r²SCAN+rVV10//rev-vdW-DF2 run on dissociation of adsorbed W(N(CH3)2) into W* and N(CH3)2* on W(110) (remark: the same calculation in rev-vdW-DF2 missed its lab check) finished: activation energy (Ea) relative to the adsorbed reactant state = 0.63 eV
optB88-vdW//rev-vdW-DF2 run on the reaction Ti(CH3)* → Ti* + CH3* on N/Ti-terminated TiN(100) (remark: the same calculation in rev-vdW-DF2 missed its lab check) finished: activation energy (Ea) relative to the adsorbed reactant state = 1.09 eV
rev-vdW-DF2 run on reaction Ru(hfac)2(CO)* → Ru(hfac)(CO)* + hfac* on Ru(0001), hfac: hexafluoroacetylacetonate (remark: this method missed its lab check; the saddle has no imaginary mode on a rigid slab) finished: activation energy (Ea) relative to the adsorbed reactant state = 1.05 eV
optB88-vdW//rev-vdW-DF2 run on the reaction CFCCHC(CF2)O* → CF2CCHCCF* + O* on Al-terminated θ-CuAl2(001) (remark: the same calculation in rev-vdW-DF2 missed its lab check) finished: activation energy (Ea) relative to the adsorbed reactant state = 1.09 eV